First-principles data

cobalt(II) selenide (#129) | PBEsol | net spin moment 0.00 Bohr magnetons per atom
lithium zinc vanadate (#82) | r²SCAN | mean atomic volume 12.8 Å³/atom
CsUS3 (Pm-3m) | r2SCAN+rVV10 | D$_{calc}$ 5.45 g/cc | energy relative to competing phases -43 meV atom⁻¹ | E$_{coh}$ 4.87 eV per atom
Au$_{2}$Ga$_{2}$Sn (#194) | r²SCAN | net spin moment 0.00 Bohr magnetons per atom